First-principles data

When an Ir interstitial defect (Ir_i) in β-Si3N4 (charge +1, spin 1, about S6 symmetry, nucleus: Si with 4 N at 1.72 to 1.76 Å, 3.47 Å from the atom with the most spin, mean of 6 alike) is calculated with PBEsol on HSE06 geometries, the Voronoi spin population of the atom is 0.004 electrons.
We ran RPBE on r²SCAN geometries on the Ga primary knock-on atom (PKA) in hexagonal GaN in No. 186 (wurtzite, PKA bonded to 4 N, 192-atom supercell at 0 K, recoil along [-0.7 1 -0.3 0.12], 50° from the nearest bond direction, impact parameter 0.8 Å to the Ga atom 3.1 Å ahead, single trajectory at 35.7 eV recoil energy) (remark: not checked against measurements) and found that its stored energy of the relaxed damage is 11.44 eV.
We ran r²SCAN with HSE06 band edges on Bi at the Li position (Bi_Li) in LiNbO3-type LiTaO3 (remark: spin-orbit coupling matters here, and is left out; an unsure finite-size correction; the host's gap is unsure) and found that its (4+/2+) CTL above the VBM is 1.70 eV and its (4+/2+) CTL below the CBM is 3.74 eV.
We ran HSE on K at the Ga position (K_Ga) in monoclinic Ga2O3 (charge +1, spin 3/2, on the Ga site with 4 O at a mean 1.84 Å, about C1 symmetry, nucleus: Ga with 6 O at 1.88 to 2.11 Å, 5.07 Å from the atom with the most spin) (remark: a lower, rearranged state exists; the isotropic part lacks core polarization) and found that its gallium-69 hyperfine parameter along the principal axis of weakest coupling is -31.6 MHz, its middle principal value of A(⁶⁹Ga) by magnitude is -32.2 MHz and its gallium-69 hyperfine parameter along the principal axis of strongest coupling is -33.7 MHz.
We ran PBEsol ΔSCF on r²SCAN+rVV10 geometries on an O atom (bonded to N) of intact adsorbed Co(CO)3(NO) on adsorbate-free Rh(111) (adsorbed at a surface density of 1.01 × 10¹⁴ per cm²) (remark: not checked against measurements; at best metastable, as a reacted form is lower; a charge-transfer final state, so the main line may lie higher) and found that its ΔBE(O 1s) vs. O bonded to N in Co(CO)3(NO)(g) (adsorbate-free surface work function Φ added) is -2.27 eV.
When the SiHCl3/NiSi(111) adsorption system (Ni/Si-terminated, 8.6 CO/nm² preadsorbed) (simulation cell of 1.16 nm² in the surface plane) is calculated with RPBE//rev-vdW-DF2 (remark: the same calculation in rev-vdW-DF2 missed its lab check on clean surfaces; the surface itself rearranges), the Ead (negative = bound) is 0.36 eV and the weakening of adsorption relative to the clean surface (positive if weaker) is 0.15 eV.
We ran HSE on a He interstitial defect (He_i) in sphalerite (ZnS) (lowest-energy structure on the migration pathway) (remark: not checked against measurements) and found that its principal value of the isotropic elastic dipole tensor, P, for q = 0 (positive = expansive) is 2.1 eV.
When a C atom (bonded to 3 H and N; C-N 1.46 Å) of intact adsorbed Sn(NMe2)4 on bare, unpassivated (-111) surface of the monoclinic polymorph of HfO2 (adsorbed at a surface density of 0.76 × 10¹⁴ per cm²) is calculated with PBEsol ΔSCF on r²SCAN+rVV10 geometries (remark: its lab check passed, but had no case like this), the binding energy Eb of the carbon 1s level with respect to the vacuum level of the surface without adsorbates (calibrated to one measured line) is 290.78 eV.